Computed values

Compound	Space group	Case	Functional	Remark	Result
Fe2Co2Ni3Au5	Cm	-	BEEF-vdW	-	DOS within ~0.4 eV of EF 0.897 states/eV per atom; spin polarization ratio near the Fermi energy -64.26 %; maximum site-projected spin moment 2.895 μ_B
TaMoTe4	-	2D slab	HSE06	-	DOS within ~0.4 eV of EF 0.283 states/eV per atom
HfB12	Fm-3m	Ga replacing B (Ga_B), with 2.08% gallium	r²SCAN	-	DOS within ~0.4 eV of EF 0.112 states/eV per atom
Fe3Co2Ni7	Amm2	neutral vacancy on the Co sublattice (V_Co), 24 atoms per supercell	HSE03	-	DOS within ~0.4 eV of EF 0.286 states/eV per atom; spin polarization ratio near the Fermi energy -27.73 %; total magnetization of the cell 35.26 μ_B; maximum site-projected spin moment 3.405 μ_B
Sc4RuCu2Zn	R-3m	neutral vacancy on the Ru sublattice (V_Ru), 32 atoms per supercell	r2SCAN+rVV10	-	DOS within ~0.4 eV of EF 0.687 states/eV per atom
Ti3ZnCN	P-3m1	neutral interstitial B (B_i), 48 atoms per supercell	PBEsol	-	DOS within ~0.4 eV of EF 0.447 states/eV per atom
TiAu8	I4/mmm	-	PBEsol	-	DOS within ~0.4 eV of EF 0.688 states/eV per atom
Ni	Fm-3m	Cr substituting for Ni, 1 in 27	HSE12s	doubtful: the cells may be in different spin or electronic states, so their differences needn't come from the stated change	DOS within ~0.4 eV of EF 0.233 states/eV per atom; spin polarization ratio near the Fermi energy -27.50 %; total magnetization of the cell 27.49 μ_B; maximum site-projected spin moment 3.325 μ_B
Sr2Pt4AlSi3	C222	-	r²SCAN	-	DOS within ~0.4 eV of EF 0.504 states/eV per atom
Mg2RhSi	P63/mmc	neutral Si vacancy, 32-atom cell	HSE06	doubtful	DOS within ~0.4 eV of EF 0.244 states/eV per atom
W5MoIr5Cu	Pm	Ta replacing W (Ta_W) (site 5 of 5), site fraction 1/10	HSE06	-	DOS within ~0.4 eV of EF 0.461 states/eV per atom
Ti6Ir7Al16	Fm-3m	neutral interstitial O (O_i), 29 atoms per supercell	r²SCAN	doubtful	DOS within ~0.4 eV of EF 0.441 states/eV per atom